Calculated properties

Compound  Space group  Theory  Remark  Mixing energy relative to Ca3SeC3 and Ca3SeSi3 in the Cmmm structure [meV/atom]
Ca3SeSiC2  Cmmm  TM  doubtful: the cell and its end members may not have kept one structure  316.1